First-principles data

At the PBEsol level, orthorhombic SnMoO₅ [No. 38] (pressurized to 15 GPa) (remark: doubtful) shows an electronic DOS in a window of about ±0.2 eV centered on the Fermi energy of 0.136 states/eV per atom.